First-principles data

When Sr4CaCu in P4/mmm is calculated with r²SCAN+D3(BJ), the formation energy is 0.06 eV/atom.
We ran SOGGA on Ti5Mn4Cu in P4/mmm (remark: doubtful: it includes the strain energy of another functional's geometry) and found that its formation energy is -0.25 eV/atom.
When Pt5SSe8Te in P3m1 is calculated with r²SCAN+D3(BJ), the formation energy is -0.43 eV/atom.
We ran vdW-DF2 on In4PAsSb2 in I-42m (remark: doubtful: it includes the strain energy of another functional's geometry) and found that its formation energy is -0.09 eV/atom.